First-principles data

Crystal; Case; Method; Remark; log10 γ (reaction probability per gas-phase collision with the surface, no blocking by the layer, 300 °C)
loss of one H atom from adsorbed HCOOH to the Ru(0001) surface, leaving COOH* and H*, at a CO precoverage of 5.9 per nm²; 1.02 nm² cell; harmonic transition-state theory on optB88-vdW//rev-vdW-DF2; "the same calculation in rev-vdW-DF2 missed its lab check on clean surfaces' barriers; the barrier may be too high, as the path starts above the reactants' lowest state; any barrier to entering the layer is left out"; -0.4
Si2H6* → SiH3SiH2* + H* on acac-precovered Mo(110) (2.3 acac/nm²); 1.75 nm² cell, acac: acetylacetonate; harmonic transition-state theory on RPBE//rev-vdW-DF2; "the layer has a lower arrangement that the search missed; further bonds break past the saddle"; -2.8